- TiPtSi₂ in Pmmm, ε_[010] = -2%, uniaxial: LAK volume 14.3 Å³ per atom
- Hf₂Ni₂Zn₃ in C2/m: PBEsol volume 14.6 Å³ per atom